Calculated properties

Task: estimate the r2SCAN's bands fitted to HSE06's (with spin-orbit coupling) result for Cu₃O₄V (space group I4̄2m) (temperature: 600, bands: hse06, doping: 21).
Answer: band gap of the bands used, in HSE06 with spin-orbit coupling, negative for an overlap 1.79 eV

Q: What does HSE06 give for CaV2O6 (space group C2/c) (temperature: 300)?
A: The lattice thermal conductivity in its best direction at 300 K by the Boltzmann equation in HSE06 is 3.43 W/(m K), the mean lattice thermal conductivity with one isotope of each element at 300 K by the Boltzmann equation in HSE06 is 2.18 W/(m K), the share of the heat-carrying phonons' scattering that is by four-phonon collisions at 300 K by the Boltzmann equation in HSE06 is 36.8 %, the free path beyond which half of the heat is carried at 300 K by the Boltzmann equation in HSE06 is 4.7 nm, the lattice thermal conductivity along a at 300 K by the Boltzmann equation in HSE06 is 1.83 W/(m K) and the lattice thermal conductivity along b at 300 K by the Boltzmann equation in HSE06 is 1.51 W/(m K).

Task: estimate the r2SCAN+rVV10 result for GeNi₃Te₂ (space group P6₃/mmc).
Answer: density 7.70 g/cm³, energy above competing phases 6 meV/atom, cohesive energy 4.22 eV/atom and states at Fermi level 0.56 per eV per atom
When GeNi3Te2 (P63/mmc) is measured, the density is 7.89 g/cm³ (hexagonal, X-ray density).

Q: What does r2SCAN+rVV10 give for La₄Mg₂P₃S₂ (space group P3̄m1)?
A: The bulk modulus is 80 GPa.

Task: estimate the phonons at Γ and the response to a field (r2SCAN) result for AgCu₂PSe₄ (space group Pmn2₁) (temperature: 600, bands: hse06, carriers: holes, doping: 19).
Answer: static permittivity, as AMSET was given it 12.3 and polar phonon's effective energy 19 meV

Q: What does Boltzmann equation in PBEsol give for ZnGeN2 (space group Pmc21) (temperature: 300, grain: 20)?
A: The mean lattice thermal conductivity at 300 K by the Boltzmann equation in PBEsol is 72.86 W/(m K), the lattice thermal conductivity in its worst direction at 300 K by the Boltzmann equation in PBEsol is 60.92 W/(m K), the ratio of the best direction's lattice thermal conductivity to the worst's at 300 K by the Boltzmann equation in PBEsol is 1.37, the mean width of the phonons, as a share of their frequency, at 300 K by the Boltzmann equation in PBEsol is 0.57 %, the share of the lattice thermal conductivity that is tunnelling between modes at 300 K by the Boltzmann equation in PBEsol is 0.18 % and the mean lattice thermal conductivity in grains of 20 nm at 300 K by the Boltzmann equation in PBEsol is 9.40 W/(m K).

Task: estimate the r2SCAN result for Mn4AsTe3 (space group P-43m).
Answer: bulk modulus 44 GPa

Task: estimate the r2SCAN result for VCrAlGe (space group F-43m).
Answer: volume 14.7 Å³ per atom